compound & system & method & remark & segregation-induced change in GB specific resistance [fΩ m²] & AR [fΩ m²] & 1 − T̄ (T̄ = mean electron transmission probability) [%] & area-normalized Landauer conductance [×10¹⁵ S/m²] \\
\hline
Si at the Σ13(431)[$\bar{1}$11] symmetric tilt GB in bcc W & solute in place of W, solute density per area 0.98 nm⁻² & PBEsol + Landauer transport & the same calculation in r2SCAN missed its lab check on pure metals' clean boundaries; the functionals differ widely on the added resistance; may not be converged & 0.050 & 1.37 & 55.4 & 0.4049 \\
Mo substituting for Al at the Σ3 (111)[1$\bar{1}$0] symmetric tilt grain boundary in CsCl-type NiAl & solute coverage of 1.76 nm⁻² & r²SCAN + Landauer transport & this method missed its lab check on pure metals' clean boundaries; may not be converged & 0.607 & 1.31 & 58.5 & 0.4480 \\
zinc at a Σ3 (112)[1$\bar{1}$0] symmetrical tilt grain boundary in face-centered cubic iridium & solute in place of Ir, solute density per area 1.38 nm⁻² & PBEsol with spin–orbit coupling + Landauer transport & the same calculation in r2SCAN missed its lab check on pure metals' clean boundaries; may not be converged & 0.112 & 0.714 & 57.6 & 0.8064 \\
Ti replacing Si at a (101) twin boundary in NiSi (MnP-type) & solute coverage of 0.99 nm⁻² & r²SCAN + Landauer transport & this method missed its lab check on pure metals' clean boundaries; a lower structure may exist; may not be converged & 0.44 & 2.12 & 56.9 & 0.2688 \\
H at the (114)[1$\bar{1}$0] Σ9 STGB of fcc Rh & interstitial site, solute coverage 3.26 atoms/nm² & LAK + Landauer transport & the same calculation in r2SCAN missed its lab check on pure metals' clean boundaries; may not be converged; the boundary changed form in its last relaxation & 0.028 & 0.428 & 50.5 & 1.182 \\
Ni-decorated Σ17 (410)[001] symmetric tilt GB in face-centred cubic Cu & solute in place of Cu, solute density per area 3.79 nm⁻² & LAK + Landauer transport & the same calculation in r2SCAN missed its lab check on pure metals' clean boundaries; the solute hardly binds there; the solute's site lies off the boundary plane; may not be converged & 0.074 & 0.207 & 19.0 & 0.9175 \\